DFT results

At the DFT (PBEsol) level, InGaAsSb [C2/m, #12] shows a volume of 22 Å³/atom.

At the DFT (PBEsol) level, VGeSi [I4mm] shows a density of states within about 0.2 eV of the Fermi level of 0.433 states/eV per atom and a mean Fermi velocity of 4.781 10⁵ m/s.